Calculated properties

[r²SCAN+rVV10] InGaTeO6 (P42nm): total magnetic moment per atom = 0.00 Bohr magnetons per atom